Simulation summary

Compound  Space group  System  Method  Remark  Result
Na3PO4  Pmn21  -  DFT-HSE06  -  calculated smallest direct gap 5.80 eV
NdNiGe3  Cmmm  -  r²SCAN, from the Fermi surface  -  mean intraband plasma frequency 3.91 eV
Sr2AuO3  C2/m  gap: HSE06, wavelength: 589, thickness: 500  r²SCAN with spin-orbit coupling, by independent particles and with the shift to HSE06's gap, at 589 nm  -  refractive index at 589 nm including spin-orbit coupling (for photon energies below the direct gap) 3.06; birefringence at 589 nm (if below the direct band gap, with SOC) 1.898
Ba5Co2N4  P4/ncc  temperature: 300  DFT-r2SCAN  without scattering by spins  max. principal κ_L (300 K, BTE, r2SCAN) 1.18 W/(m K); average lattice thermal conductivity κ_L at 300 K without isotope scattering (Boltzmann transport equation, r2SCAN) 1.10 W/(m K); BTE-calculated LTC along the a axis at 300 K using r2SCAN 1.06 W/(m K); phonon thermal conductivity along b at 300 K from r²SCAN Boltzmann transport calculations 1.06 W/(m K); lattice contribution to the c-axis thermal conductivity at 300 K from Boltzmann transport theory at the r2SCAN level 1.18 W/(m K)
ordered Cd0.5Zn0.5Te  R3m  temperature: 600, bands: hse06, carriers: holes, doping: 19  perturbation theory (r²SCAN)  -  high-frequency dielectric constant used as input to AMSET 7.8
KTa(BO3)2  R-3  -  DD-r²SCANH with spin-orbit coupling  -  calculated electronic band gap 6.87 eV
Ba6Ag2Zn  Fmmm  -  linear response in r²SCAN  -  electron-phonon interaction constant λ 0.38
CaBi2O4  P-1  gap: own, wavelength: 193, period: 100, width: 30, height: 150  r²SCAN, with independent particles  -  film refractive index at 193 nm 2.03; thin-film extinction coefficient (k) at λ = 193 nm 1.35